Simulation summary

r2SCAN-D4//PBE0-D3(BJ) run on gas-phase reaction ScCp2(vinyl) → ScCp2 + vinyl (remark: not checked against measurements) finished: BDE_298 = 282.2 kJ/mol
ωB97M(2)//PBE0-D3(BJ) run on gas-phase reaction BiH2(nPr) → BiH2 + nPr (remark: not checked against measurements) finished: BDE_298 = 200.1 kJ/mol
ωB97M(2)//PBE0-D3(BJ) run on gas-phase reaction Bi(NCO)3 → Bi(NCO)2 + NCO (remark: not checked against measurements) finished: BDE_298 = 300.5 kJ/mol
ωB97M(2)//PBE0-D3(BJ) run on gas-phase reaction GeF4(thf) → GeF4 + THF, thf: tetrahydrofuran (remark: not checked against measurements) finished: BDE_298 = 55.4 kJ/mol
CCSD(T)//PBE0-D3(BJ) run on gas-phase reaction MoCl3 → MoCl2 + Cl finished: BDE_298 = 378.0 kJ/mol
ωB97M-V//PBE0-D3(BJ) run on the gas-phase reaction TiCl3Br → TiCl3 + Br (remark: unsure, as CCSD(T) disagrees) finished: BDE_298 = 274.0 kJ/mol, ΔG (298 K, 1 bar) = 233 kJ/mol, ΔG (500 K, 1 bar) = 206 kJ/mol, ΔG (700 K, 1 bar) = 179 kJ/mol
CCSD(T)//PBE0-D3(BJ) run on gas-phase reaction SnHEt3 → SnHEt2 + Et finished: BDE_298 = 273.4 kJ/mol
CCSD(T)//PBE0-D3(BJ) run on gas-phase reaction BiCl2(NHMe) → BiCl2 + NHMe (remark: not checked against measurements) finished: BDE_298 = 213.3 kJ/mol